DFT results

r²SCAN predicts that Rb2KAg3C6 (space group C2/m) has an average distance from K to its 8 nearest neighbors of 3.145 Å and an average distance from Rb to its 8 nearest neighbors of 3.210 Å.
HSE06 predicts that Cs4KRb3Cd8Sb4As4 (space group P1, triclinic) has an average distance from K to its 8 nearest neighbors of 3.580 Å.